First-principles data

PBE gives a H(i)^{0} center in tungsten (Im-3m, No. 229) (32-atom cell) a near-Fermi-level density of states (DOS, window half-width ≈ 0.4 eV) of 0.478 states/eV per atom. BLYP predicts that W2CTa (R-3m, No. 166) has a near-Fermi-level density of states (DOS, window half-width ≈ 0.4 eV) of 0.600 states/eV per atom. PBEsol gives CoPtSi4 (R-3m) a near-Fermi-level density of states (DOS, window half-width ≈ 0.4 eV) of 0.207 states/eV per atom. LDA gives intermetallic La2In9Ga3 (Cm, No. 8) (remark: doubtful) a near-Fermi-level density of states (DOS, window half-width ≈ 0.4 eV) of 0.218 states/eV per atom. PBE+D3(BJ) predicts that substitutional vanadium on the titanium site in hafnium titanium selenide (Hf2TiSe6) (P-3m1, No. 164) (1 in 4) has a near-Fermi-level density of states (DOS, window half-width ≈ 0.4 eV) of 0.255 states/eV per atom and a spin polarisation near the Fermi level of 32.89 %. PBEsol predicts that a V(Si)^{0} center in ZrSiO (P4/nmm, No. 129) (24-atom cell) has a near-Fermi-level density of states (DOS, window half-width ≈ 0.4 eV) of 0.288 states/eV per atom. rev-vdW-DF2 gives a Pb(Ti) center (site 1 of 2) in zirconium titanium nitride (ZrTi3N4) (C2/m, No. 12) (8.33% Pb) a near-Fermi-level density of states (DOS, window half-width ≈ 0.4 eV) of 0.378 states/eV per atom. LDA predicts that ruthenium cobalt platinum silicide (Ru2CoPtSi8) (P2/m, No. 10) has a near-Fermi-level density of states (DOS, window half-width ≈ 0.4 eV) of 0.408 states/eV per atom. optB88-vdW gives a B(C) center in Hf2ZrCN (R3m, No. 160) (14.3% B) a near-Fermi-level density of states (DOS, window half-width ≈ 0.4 eV) of 0.528 states/eV per atom. PBE predicts that a H(i)^{0} center in tin germanide (SnGe5) (P3m1, No. 156) (24-atom cell) (remark: doubtful) has a near-Fermi-level density of states (DOS, window half-width ≈ 0.4 eV) of 0.151 states/eV per atom. PBE gives a Sb(Al)^{0} center in InAlAsSb (R3m, No. 160) (28-atom cell) a near-Fermi-level density of states (DOS, window half-width ≈ 0.4 eV) of 0.419 states/eV per atom. PW91 gives Cu substituting for Ni in half-Heusler NiMnSb (F-43m) (12.5% Cu) a near-Fermi-level density of states (DOS, window half-width ≈ 0.4 eV) of 0.272 states/eV per atom, a total magnetic moment per cell of 33 μB and a largest atomic spin magnetic moment of 3.964 μB.